Calculated properties

Task: estimate the PBEsol result for PtPd2Ge4 (R-3m).
Answer: formation enthalpy -0.36 eV per atom